| formula | space group | theory | remark | formation energy [eV/atom] |
|---|---|---|---|---|
| orthorhombic Hf₄Fe₄Au₂Rh₂AlIn₃ | Fmm2 | DFT-HSE06 | doubtful | -0.4 |